| Formula | Space group | Case | Functional | Remark | Result |
|---|---|---|---|---|---|
| Y₂O₃ (amorphous) | - | one Ar atom, guest stationary in the most stable position of one cell, its centre 1.84 Å from the nearest atom of the empty glass, nearest guest–host pair Ar–O at 2.61 Å | r2SCAN+rVV10 | a learned potential made the glass; bonds of the glass change | Bader charge of Ar -0.06 e; largest displacement of an atom of the glass 1.26 Å; strain energy of the glass 0.46 eV; strain energy that stays once the gas is removed 0.05 eV |
| a-In–Ga–Zn–O with cation ratio In:Ga:Zn = 2:1:2 | - | O atom (bonded to 1 In, 1 Ga and 2 Zn; to 1 Ga and 2 Zn without the defect; 3.77 Å from the defect) at an O vacancy holding two H (charge +2; as one H on metal and a hydroxyl; the missing O was bonded to 1 In, 1 Ga and 1 Zn; nearest metals Ga at 1.7 Å, In at 2.3 Å, Zn at 2.4 Å, In at 3.3 Å and Zn at 3.4 Å) | DFT (r2SCAN) | such values missed their lab check; a learned potential made the glass | quadrupole coupling C_Q of ¹⁷O 1.53 MHz; field-gradient asymmetry η 0.58 |
| Mo₃Si (molybdenum silicide) | Pm3̄n | vacancy-assisted Bi migration, substitutional on the Mo site, paired with V_Mo | DFT (r2SCAN) | - | Bader charge of Bi (at the transition state) -0.08 e; magnetic moment of Bi (at the transition state) 0 μB; relaxation volume (at the transition state) 9.4 Å³; shortest Bi-Mo distance (at the transition state) 2.64 Å; shortest Bi-Si distance (at the transition state) 2.77 Å |
| rock salt Al0.75Sc0.25N with Ca on 8.33% of the cation sites and Hf on 8.33% of the cation sites | - | stress-free, one quasi-random Al28Sc12Hf4Ca4N48 cell | DFT (LDA) | not checked against measurements | lattice constant a 4.257 Å |
| Ta₂C (tantalum carbide) | P3̄m1 | vacancy-assisted Y migration, substitutional on the Ta site, paired with V_Ta | RPBE on r2SCAN geometries | not checked against measurements; activation energies built on it missed their lab check | migration barrier (within the (001) plane) 4.06 eV; upper bound on the migration barrier (in all three dimensions) 6.27 eV; top of the highest hop in which the guest moves (above the lowest guest-vacancy pair) 3.03 eV |
| NbSi2 | P6222 | Ca migration by the vacancy mechanism, on Si's site, paired with a vacancy of Si, rich limits set by the pure elements or spontaneous vacancies, ignoring other compounds | optB86b-vdW on r2SCAN geometries | the same calculation in r2SCAN missed its lab check; diffusion in real samples may be far faster | activation energy of diffusion with equilibrium vacancies (Nb-rich) 2.09 eV; activation energy of diffusion with equilibrium vacancies (Si-rich) 2.89 eV |
| the aqueous cleavage of the Si-O bond of SiF-O at a corner of the prism Si6O9, on the edge between its two triangles, whose other corners bear H (a cluster model of SiO2) by acid hydrolysis with H3O⁺ | - | 3 further explicit waters, etchant at 1 mol/L, associative path | ωB97M-V/SMD//B3LYP-D4 | this method missed its lab check; a structure keeps a stray imaginary mode; probably too high, as the hydronium must stay beside the bond | electronic energy of the fourth transition state relative to the separated reactants (Si-O breaks) 31.9 kJ/mol |
| bare (011̄2) facet of Cr₂O₃ | - | reaction Cr* + NbCl5(g) → [1 Nb in Cr's place, with 2 Cl adsorbed]* + CrCl3(g) at a top Cr atom (originally bonded to 5 O), cell area 1.32 nm² | HSE06-D3(BJ)//r2SCAN+rVV10 | not checked against measurements | reaction energy of the conversion -1.61 eV |
| Si(100)-(2×1), with one NH2 and one H on each dimer, and every NH2 on the same side of the row | - | band of the Si-N stretch of NH2 bonded to Si (4 modes per cell) at the reacting site before the step N-H* + MoO2Cl2 → N-MoO2Cl* + HCl, 1.2 nm² cell | DFT-PBEsol | - | harmonic wavenumber (intensity-weighted mean) 800 cm-1 |
| Si diffusion along the Σ3 (112)[1-10] symmetric tilt grain boundary in bcc Mo | - | - | DFT-PBEsol | the same calculation in r2SCAN missed its lab check | energy of the substitutional Si above the most stable state of Si there 0.00 eV; energy of the pair of substitutional Si and a vacancy on Mo sites above the most stable state of Si there 2.52 eV; energy of the Si interstitial or interstitialcy above the most stable state of Si there 3.68 eV |
| prereaction complex for the ligand exchange TiH₃Br(g) + SiH₄(g) → TiH₄(g) + SiH₃Br(g) | - | 2S+1 = 1 | ωB97X-D3(BJ) | - | entropy at 298 K and 1 bar relative to the separated reactants -130.7 J/(mol K); Ti-Si distance (additional bond between the two reactants) 2.51 Å; Ti-Si Mayer bond order (additional bond between the two reactants) 0.56; Ti-H distance (additional bond between the two reactants) 1.99 Å; Ti-H Mayer bond order (additional bond between the two reactants) 0.25; H-Si distance (additional bond between the two reactants) 1.91 Å |
| rutile TiO₂ | - | Ni_Ti, charge +2, spin 1, about Cs symmetry, nucleus: O with 1 Ni at 1.87 Å and 2 Ti at 1.93 to 2.10 Å, 2.6 Å from the atom with the most spin | hybrid DFT (HSE06) | a lower, rearranged state exists; the ground state is unsure | isotropic ¹⁷O hyperfine coupling a -6.22 MHz; axial ¹⁷O hyperfine coupling b (A∥ = a + 2b) 2.99 MHz; quadrupole coupling eQVzz/h of ¹⁷O -7.87 MHz; field-gradient asymmetry η 0.35; net spin on the atom (in its Voronoi cell) 0.059 electrons; net s spin on the atom (in its PAW sphere) 0.002 electrons |
| Ni at the coincidence interface of Rh(111) with N-terminated TiN(111) | - | one solute atom per 1.00 nm², matched at 16:13 surface cells, rotated by 13.9°, TiN strained by -0.4% and -0.4% | RPBE | the same calculation in r2SCAN missed its lab check; an idealized interface, with no sites tried inside the TiN | Rice-Wang change in the work of separation per solute atom (negative if embrittling) (solute on the TiN fracture surface) 0.38 eV |
| Au atom inserted into amorphous HfO₂ | - | charge state -1, E_F at midgap, averaged over the lowest-energy site of each cell | HSE06 on r2SCAN geometries | not checked against measurements; a learned potential made the glass; the glass settled further in some cells | solution energy (against a free Au atom) 0.23 eV |
| ZrSe₂-supported SnSSe layer (S-Sn-Se bottom to top) in AbC AbC registry | - | atomic planes listed from the bottom, A/B/C for anions, layers strained to share one in-plane unit cell | HSE06 on r2SCAN+rVV10 geometries | not checked against measurements | valence band maximum relative to the vacuum above (at Γ) -5.862 eV; share of the valence band maximum on layer 1 from the bottom 100 %; share of the valence band maximum on layer 2 from the bottom 0.00 %; conduction band minimum relative to the vacuum above (at M) -4.970 eV; share of the conduction band minimum on layer 1 from the bottom 32 %; share of the conduction band minimum on layer 2 from the bottom 68 % |
| 2H-WS₂ | P6₃/mmc | V_W, total magnetic moment 0 μB for q = 0 and 1 μB for q = -1 | DD-r2SCAN | - | mass-weighted displacement ΔQ between the charge states (0/-1) 1.54 amu^½ Å; largest displacement of an atom between the charge states (0/-1) 0.06 Å |
| hydrogen interstitial (H_i) in a-Ga-Sn-Zn-O with Ga:Sn:Zn = 1:2:4 | - | charge +1, hydroxyl configuration, O coordinated to Ga at 1.90 Å and Zn at 1.91 Å, second-nearest O to H at 1.82 Å | DFT (r2SCAN) | a learned potential made the glass; this method's wavenumbers just missed their lab check | harmonic O-H stretch wavenumber 3383 cm-1; O-H bond length 0.983 Å; Bader charge of H 0.62 e |
| pristine monoclinic WO₃(001) slab after adding 0.9 HCl per nm² as adsorbate | - | cell area 1.08 nm² | r2SCAN+rVV10 | - | mean Bader charge before the modification (surface O bonded to 1 H of the added atoms) -0.80 e; mean Bader charge after the modification (surface O bonded to 1 H of the added atoms) -1.06 e |
| (2×1)-O/W(110) with 1/2 ML of O at 3-fold sites | - | reaction WF6 → WF5* + F* (dissociative adsorption), surface supercell of 1.13 nm² | rev-vdW-DF2//r2SCAN+rVV10 | not checked against measurements | adsorption energy before reaction (negative if bound) -0.34 eV; reaction energy (from the separated reactants to the product, at the best site found) -0.72 eV |
| amorphous HfO₂ film on amorphous InGaZn₄O₇ | - | O atom (bonded to 1 Ga at 1.85 Å, 1 Zn at 2.02 Å and 2 In at 2.25 to 2.27 Å; 2.3 Å from the defect's centre; 3.2 Å into the amorphous InGaZn4O7 from the interface) at a Zn vacancy with added H (charge -1; 1.4 Å into the amorphous InGaZn4O7 from the interface) in a stack | r2SCAN ΔSCF on HSE06 geometries | atoms' shifts narrowly missed their lab check; one small model of the interface; includes a wider rearrangement of the stack; the passivant doesn't stay bonded at the defect | core-level O 1s binding-energy shift (relative to the same atom without the defect) 0.06 eV |
| amorphous Ga-Zn oxide (Ga:Zn = 2:1) | - | Ga atom (bonded to 4 O; 3.06 Å from the defect) at an O vacancy (charge 0; the missing O was bonded to 2 Ga and 1 Zn; nearest metals Ga at 1.4 Å, Ga at 1.7 Å, Zn at 2.3 Å, Ga at 3.1 Å and Ga at 3.1 Å) | HSE06 on r2SCAN geometries | such values missed their lab check; a learned potential made the glass | quadrupole coupling C_Q of ⁷¹Ga 8.5 MHz |
| oxidation of the Ge-Si bond in the SiGe cluster model GeH₂F-SiH₃ by aqueous peracetic acid | - | microsolvated by 3 additional H2O, c(etchant) = 1 mol/L, oxidation in multiple steps | r2SCAN-D4/SMD//B3LYP-D4 | this method missed its lab check | Gibbs energy of the reactant complex relative to the separated reactants (25 °C) 23.3 kJ/mol; Gibbs energy of the first transition state relative to the separated reactants (Si-O forms, 25 °C) 77.4 kJ/mol; Gibbs energy of the intermediate relative to the separated reactants (with the bond whole, 25 °C) 58.5 kJ/mol; Gibbs energy of the second transition state relative to the separated reactants (Ge-O forms, Ge-Si breaks, O-O breaks and H transfer, 25 °C) 49.3 kJ/mol; Gibbs energy of the product complex relative to the separated reactants (25 °C) -416.2 kJ/mol |
| wurtzite AlN | P63mc | Sc on Al's site next to a vacancy of N, charge 0, spin 1/2, about Cs symmetry, nucleus: Al with 3 N at 1.89 to 1.92 Å, 2.99 Å from the atom with the most spin, mean of 2 alike | r2SCAN on HSE06 geometries | the sign means little, as η is near 1 | quadrupole coupling eQVzz/h of ²⁷Al -4.89 MHz |
| amorphous In-Zn mixed oxide with a molar In-to-Zn ratio of 1:3 | - | O atom (bonded to 1 In and 3 Zn at 1.94 to 2.24 Å), non-defective cell, melt-quench realization 5 | HSE06 on r2SCAN geometries | such values missed their lab check; a learned potential made the glass | quadrupole coupling C_Q of ¹⁷O -2.71 MHz |
| AlSb (aluminum antimonide) | F4̄3m | Bi_Sb | r2SCAN+rVV10 | - | Bader charge of the Bi atom (defect charge 0) -1.68 e |
| short-circuited TiN(111)/Al₀.₆₇Sc₀.₃₃N(0001)/TiN(111) capacitor with a wurtzite film and Ti-terminated electrodes | - | 8 cation planes thick, ordered alloy with zigzag chains of the rarer cation, rock-salt TiN strained to fit the film, single domain, with Al in place of the metal of the electrode's first plane at its top interface, polarized toward the top interface | LDA on r2SCAN+rVV10 geometries | the same calculation in HSE06 missed its lab check; the electrode is strained by up to 5.6% | electron barrier (interface that the polarization points away from) 0.46 eV; electron barrier (interface that the polarization points toward) 1.27 eV; hole barrier (interface that the polarization points away from) 2.38 eV; hole barrier (interface that the polarization points toward) 1.57 eV |
| O vacancy near the interface of orthorhombic HfO₂(100) on amorphous Al₂O₃ | - | 3-coordinated site (all Al) in amorphous Al₂O₃, 3.9 Å away from interface 2 | DFT (r2SCAN) | one site in one model; shallow levels aren't counted; a nearby site is lower; a lower state of another sort isn't counted; includes a wider rearrangement of the stack; a lower structure may be missing | stable charge with the Fermi level at the VBM of orthorhombic HfO2 2 e; stable charge with the Fermi level at the CBM of orthorhombic HfO2 0.00 e |
| CH₂CNHCH₂* → CH₂CNHCH* + H* on Ni(111) | - | - | harmonic transition-state theory on rev-vdW-DF2 | this method missed its lab check on barriers | log10 of the forward rate constant in s⁻¹ (200 °C) 9.3; log10 of the forward rate constant in s⁻¹ (300 °C) 10.0; log10 of the forward rate constant in s⁻¹ (400 °C) 10.6; log10 of the backward rate constant in s⁻¹ (300 °C, per site at unit coverages) 8.0 |
| intermediate of the gas-phase ligand exchange Ru(acac)2(CO)2 + BH3 → RuH(acac)(CO)2 + BH2OC(CH3)(CHC(CH3)(O)) | - | singlet, with both the old and the new bonds; acac: acetylacetonate | ωB97M-V//ωB97X-D3(BJ) | not checked against measurements | enthalpy at 298 K relative to the separated reactants -96.4 kJ/mol |
| (101) surface of α-cristobalite SiO₂ with 4.9 Q³ silanols/nm² | - | band of the Si-O stretch of OH bonded to Si (mixed with the motion of the slab's own bonds; 4 modes per cell) at the reacting site before the step Mg-O-H* + HfCl4 → Mg-O-HfCl3* + HCl (earlier: MgCp2 binds at O-H and loses Cp as CpH, then H2O replaces the grafted group's Cp with OH, releasing CpH), simulation cell of 1.6 nm² | DFT-PBEsol | not checked against measurements; other bonds also changed, which the equation doesn't show; rough, from few k-points | infrared intensity (per cell, summed over both in-plane directions) 550 km/mol |
| gaseous In(OMe)2 | - | name: dimethoxoindium | G0W0@ωB97X-D3(BJ)//ωB97X-D3(BJ) | not checked against measurements | binding energy of occupied level 7 (counted from the highest, with levels of like energy grouped) 13.9 eV; binding energy of occupied level 8 (counted from the highest, with levels of like energy grouped) 14.7 eV; binding energy of occupied level 9 (counted from the highest, with levels of like energy grouped) 15.1 eV; binding energy of occupied level 10 (counted from the highest, with levels of like energy grouped) 15.3 eV; binding energy of occupied level 11 (counted from the highest, with levels of like energy grouped) 15.7 eV; binding energy of occupied level 12 (counted from the highest, with levels of like energy grouped) 21.4 eV |
| MgZn₃Se₄ (magnesium zinc selenide) | P4̄3m | La_Mg, atomically ordered alloy | r2SCAN with HSE06 band edges | this method missed its lab check | highest stable charge 1 e; lowest stable charge 0.00 e |